1. reaction Co(tmeda)Cl2* → Co(CH3N(CH3)CH2CHN(CH3)CH3)Cl2* + H* on Si-terminated CoSi2(111) precovered with 6.1 Co per nm², 1.49 nm² cell, tmeda: tetramethylethylenediamine: RPBE//rev-vdW-DF2 (remark: the barrier may be too high, as the path starts above the reactants' lowest state) E$_a$,app (from the gas-phase reactant) 1.20 eV
2. amorphous indium zinc oxide with an atomic In:Zn ratio of 1:3, O atom (neighbours Zn at 1.97 Å (which has 4 O), Zn at 2.00 Å (4 O), Zn at 2.03 Å (4 O), Zn at 2.15 Å (4 O); 2.53 Å from the defect) at an O vacancy (charge +2; the missing O was bonded to 4 Zn; nearest metals Zn at 2.2 Å, Zn at 2.4 Å, Zn at 2.5 Å, Zn at 2.8 Å and Zn at 3.5 Å): r2SCAN meta-GGA (remark: such values missed their lab check; a learned potential made the glass) oxygen-17 quadrupolar coupling C_Q -2.09 MHz, quadrupolar asymmetry 0.65
3. Ni$_2$Si (nickel silicide) (Pnma), diffusion of interstitial Zn, short axis b, intermediate axis a, long axis c: optB86b-vdW on r2SCAN geometries (remark: not checked against measurements) migration energy along [010] 0.76 eV, barrier to long-range 3D migration 1.06 eV, solution energy at the highest saddle point, relative to bulk Zn 4.39 eV, ΔE (true interstitial − most stable form, on a host atom's site) 0.56 eV, migration barrier for purely interstitial diffusion, without occupying a host lattice site 0.51 eV
4. vacancy-compensated Pr-doped Pca2₁ Hf$_{0.5}$Zr$_{0.5}$O$_2$, Pr on 6.25% of cation sites and vacancies on 1.56% of O sites, zero stress, one Hf$_{15}$Zr$_{15}$Pr$_2$O$_{63}$ SQS supercell, coherent switching path through the t-phase: r2SCAN+rVV10 (remark: not checked against measurements; the tetragonal structure is distorted) polarization reversal barrier 54.8 meV per formula unit, end-point energy difference of the switching path (final minus initial) at fixed dopant arrangement 36.7 meV per formula unit, P$_{sp}$ (half the switching charge along c) 48.0 μC/cm²
5. amorphous indium zinc oxide with an atomic In:Zn ratio of 2:1, Zn atom (bonded to 4 O; 2.68 Å from the defect) at interstitial H (charge -1; as a hydroxyl; nearest metals Zn at 2.2 Å, In at 2.3 Å, In at 2.4 Å, In at 2.6 Å and Zn at 2.7 Å): HSE06 on r2SCAN geometries (remark: such values missed their lab check; a learned potential made the glass; it may ionize in a larger cell; metals trap two of the electrons, and in HSE06 such forms are almost never as stable as charge +1; includes a lasting rearrangement of the glass) ⁶⁷Zn quadrupolar coupling constant C_Q -27.5 MHz
6. gaseous MoHCpCl2: PW6B95-D3(BJ)//ωB97X-D3(BJ) (remark: the singlet is spin-contaminated, so the true gap may be twice this) ΔE(triplet → singlet) 6.9 kJ/mol
7. Mo3Si (Pm-3n), Ir migration by the vacancy mechanism, on Mo's site, paired with a vacancy of Mo: r2SCAN meta-GGA (remark: this method missed its lab check; an upper bound) activation energy of diffusion at a fixed vacancy concentration 2.17 eV
8. the reaction cyclo[CH2CH2CH2CH2CH]* → cyclo[CH2CH2CH2CHCH]* + H* on Pt(111): harmonic transition-state theory on r2SCAN+rVV10//rev-vdW-DF2 (remark: the same calculation in rev-vdW-DF2 missed its lab check on barriers) log10 of the forward rate constant in s⁻¹ at 200 °C 9.2, log10 of the forward rate constant in s⁻¹ at 300 °C 9.8, log10 of the forward rate constant in s⁻¹ at 400 °C 10.3, log10 of the reverse rate coefficient in s⁻¹ per surface site at 300 °C, for unit coverages of the reacting species 4.2
9. CaMgSi$_2$O$_6$ glass, one Ar atom, at one cell's bottleneck, in a ring of 1 Ca, 2 Mg, 3 Si and 6 O atoms, centred 1.12 Å from the nearest atom of the undisturbed glass, closest contact Ar to O 2.60 Å: PBE0-D3(BJ) on r2SCAN+rVV10 geometries (remark: not checked against measurements; a learned potential made the glass; bonds of the glass change) gas permeation barrier, taken as the maximum insertion energy along the easiest path through the glass with respect to the free gas 2.10 eV, diffusion barrier (highest point on the lowest-barrier path through the glass, relative to the lowest-energy site) 1.34 eV
10. cleavage of the Si–N bond in the silicon nitride model cluster Si(NH$_2$)(OH)$_2$-NHSiH$_3$ by aqueous HF$_2$⁻ in the presence of NH$_4$⁺, microsolvated by 3 additional H2O, c(preassociated etchant) = 1 mol/L, associative path: ωB97M-V/C-PCM//B3LYP-D4 (remark: this method missed its lab check) Gibbs free energy change for forming the third intermediate (adduct) from the isolated reactants at 25 °C 16.0 kJ/mol, G(TS4) − G(separated reactants) for Si-N cleavage at 25 °C 19.2 kJ/mol, ΔG(separated reactants → product complex) at 25 °C -54.9 kJ/mol
11. β-Ga$_2$O$_3$(010), hydroxylated, terminal OH 5.8 nm⁻², bridging OH 5.8 nm⁻², reaction O-InCl2* + H2O → O-InCl(OH)* + HCl (co-reactant's ligand exchange; following O-H* + InCl3 → O-InCl2* + HCl; the grafted In is bonded to one O and two OH of the surface), 1.37 nm² supercell: RPBE//r2SCAN+rVV10 (remark: not checked against measurements) reactant adsorption energy (negative if bound) -0.13 eV, reaction energy ΔE, separated reactants → separated products 0.39 eV, E(adsorbed products) − E(separated reactants), before desorption 0.48 eV, desorption energy of the gaseous product -0.10 eV
12. sinoite (Si$_2$N$_2$O), vanadium-on-Si substitution, spin-polarized, total moment 1 μB at charge state 0 and 2 μB at charge state -1: HISS (remark: such values missed their lab check) E$_{rel}$ (q = 0, from the q = -1 geometry) 1.03 eV, Huang–Rhys factor S for relaxation in charge state 0 from the geometry of charge state -1 16, ħω_eff, charge state q = 0, along the 0/-1 configuration coordinate 56 meV, E$_{rel}$ (q = -1, from the q = 0 geometry) 1.03 eV, Huang–Rhys factor S for relaxation in charge state -1 from the geometry of charge state 0 17, ħω_eff, charge state q = -1, along the 0/-1 configuration coordinate 53 meV
13. alpha-quartz SiO$_2$ (P3$_2$21), pair made of a Zr-on-Si substitution and interstitial H, total magnetic moment 1 μB for q = 0 and 0 μB for q = -1, metastable configuration at q = 0: HSE06 hybrid DFT (remark: one charge is never the lowest (negative U); the carrier moves to other atoms on the way, and a lower barrier may exist; one vibration describes it poorly; such barriers missed their lab check, and real ones can be far lower) classical hole capture barrier at charge -1 from the configuration coordinate diagram 1.28 eV, Marcus-theory energy barrier to hole capture, initial charge -1 0.17 eV
14. Mo (Im$\bar{3}$m), substitutional Al-Ti pair (both on Mo sites), supercell of 108 sites, pair distance 4.47 Å, ideal sites 4.46 Å apart, 2 shared host neighbours: PBEsol on rescaled r2SCAN geometries (remark: the same calculation in r2SCAN missed its lab check on indium's pairs in Cu and Ag) binding energy (positive for attraction) -0.049 eV
15. InGaZnO$_4$ (indium gallium zinc oxide) (P2/m), pair made of a F-on-O substitution and a Li-on-Zn substitution, cation-ordered structure, O site coordinated by 3 In + 1 Zn, average distance 2.12 Å, total magnetic moment 1 μB for q = +1 and 0 μB for q = 0, metastable configuration for q = +1: DD-r2SCAN (+1/0) charge transition level above the VBM 0.83 eV, (+1/0) charge transition level below the CBM 3.25 eV
16. a-InGaZnO (In:Ga:Zn = 1:1:2), O atom (bonded to 1 Ga and 2 Zn; 3.17 Å from the defect) at an O vacancy (charge +2; the missing O was bonded to 2 In, 1 Ga and 1 Zn; nearest metals In at 2.3 Å, Zn at 2.5 Å, Ga at 2.8 Å, In at 2.8 Å and Ga at 3.0 Å): HSE06 on r2SCAN geometries (remark: such values missed their lab check; a learned potential made the glass; the sign means little, as η is near 1) oxygen-17 quadrupolar coupling C_Q -5.10 MHz